DFT results

| crystal | symmetry | case | theory | calculated band gap [eV] | experimental value |
|---|---|---|---|---|---|
| orthorhombic LaOH | Fddd, #70 | at 9 GPa | DFT-PBE | 2.09 | - |
| rhombohedral HfSn3O8 | R-3m, #166 | - | DFT-HSE06 | 2.53 | - |
| tausonite (strontium titanium trioxide) | - | (111) in-plane biaxial strain of +1% | WC | 1.70 | unstrained SrTiO3 (cubic perovskite, Pm-3m): band gap 3.3 eV (indirect, approximate) |
| aluminium nitride (AlN) | - | - | DFT (LDA) | 4.22 | band gap 6.2 eV (adamantine, 300 K) |